Simulation summary

## amorphous phase of Nb$_2$O$_5$, reaction Nb-O + NH3 → Nb-NH2 + H-O of one molecule with one Nb-O bond, single reaction site picked for a low TS: breaking bond 3.39 Å, first shell of attacked Nb 5 O, first shell of leaving O 2 Nb, angles to the bond at leaving atom 113° and 134°
r2SCAN+rVV10 results
remark: this method missed its lab check on reaction energies; a learned potential made the glass; other bonds change too; the search is unsure in glasses with a metal; the attacked bond doesn't fully break; counted from a lower form of the glass
ΔG$_r$ (T = 25 °C, p$_i$ = 1 bar for every gas): 0.01 eV
ΔG$_r$ (T = 400 °C, p$_i$ = 1 bar for every gas): 0.64 eV
ΔG$_r$ (T = 900 °C, p$_i$ = 1 bar for every gas): 1.44 eV